Calculated properties

Crystal & Space group & Case & Theory & Remark & Result \\
\hline
ordered Sc$_{0.125}$Al$_{0.875}$N & No. 8 & $\mathrm{Ta_{Al}}$, ordered alloy, Wyckoff position 2a, coordinated by 4 N at an average distance of 1.91 Å & HSE & - & d$_{min}$(Ta–N), q = +2 1.91 Å; distance of the Ta atom from the lattice site, charge +2 0.08 Å; d$_{min}$(Ta–N), q = +1 1.98 Å; distance of the Ta atom from the lattice site, charge +1 0.23 Å; d$_{min}$(Ta–N), q = 0 2.00 Å; distance of the Ta atom from the lattice site, charge 0 0.26 Å \\
ordered Ga$_{0.125}$Al$_{0.875}$N & No. 8 & $\mathrm{Ta_{i}}$, atomically ordered alloy & HSE & the guest may have taken a host atom's site & d$_{min}$(Ta–N), q = +4 1.95 Å \\